DFT results

Heusler LiAg2In; rVV10; theoretical band gap 0.00 eV
CoAl (cobalt aluminide) (No. 221), at the lattice parameters of IrAl; LDA; theoretical band gap 0.00 eV; vs experiment: unstrained CoAl (Pm-3m): band gap 0 eV (metallic, no gap)
Ge5Si3 (No. 156), at p = 2 GPa; HSE06; theoretical band gap 0.83 eV
BiSbSeTe2 (No. 11), ε_biax = +2.4% in the (010) plane, all other strains zero; r²SCAN+D4; theoretical band gap 0.32 eV